[CHGNet 0.3.0 (machine-learned potential)] La3Y2LuO9 (space group P3m1), -0.75% biaxial strain in the (10-10) plane: volume = 15.0 Å³ per atom
[HSE06] Ta2AlC MAX phase: volume = 14.2 Å³ per atom